BaTiO2S [Pm] (-2.4% uniaxial strain along [010]) was studied in GW (G0W0 from PBEsol), where its calculated bandgap energy equals 3.41 eV.
Within DFT-PBEsol, the hafnium tin selenide HfSnSe4 [Cmmm] (on the lattice of TiSnSe4) is found to have a calculated bandgap energy of 0.00 eV.
ordered Cs0.5Li0.5Se [P6_3/mmc] was studied in DFT-r2SCAN, where its calculated bandgap energy equals 1.48 eV.
Fe4RhCo3 [P4/mmm] (at 9 GPa) was studied in revPBE, where its calculated bandgap energy equals 0.00 eV.
Within DFT-HSE06, ordered Hf0.5Ti0.5O2 [P2_1/c] is found to have a calculated bandgap energy of 3.75 eV. In the lab, Hf0.5Ti0.5O2 (orthorhombic, Pbcn) shows an optical gap of 3.42 eV (film, annealed, indirect allowed transition, XPS Hf:Ti 0.38:0.62, optical absorption).
the barium zirconium titanium oxide Ba3ZrTi2O9 [P4/mmm] was studied in WC, where its calculated bandgap energy equals 1.75 eV.
VMoN2 [P-3m1] (+2.4% biaxial strain in the (0001) plane) was studied in DFT-PBEsol, where its calculated bandgap energy equals 0.00 eV.
the tin silicide SnSi5 [I-4m2] was studied in PBE0@PBE, where its calculated bandgap energy equals 1.43 eV.